Formula; Symmetry; Case; Theory; ΔE_f [eV/atom]
monoclinic SO6I2; C2/c; 2D slab, 1 ML; MACE-MPA-0+D3(BJ) (machine-learned potential); -0.94